Computed values

| crystal | space group | method | signed spin polarisation of the current (majority +, minority −) [%] | lowest intraband plasma frequency over all polarization directions [eV] | ω_p (maximum over directions) [eV] | bulk resistivity times mean free path, ρ_0λ [10⁻¹⁶ Ω m²] | ρλ figure of merit along the optimum axis [10⁻¹⁶ Ω m²] | product of bulk resistivity and mean free path along the least favourable axis [10⁻¹⁶ Ω m²] |
|---|---|---|---|---|---|---|---|---|
| trigonal Ti6N | No. 162 | r2SCAN | 0.00 | 2.06 | 2.58 | 21.0 | 15.4 | 25.8 |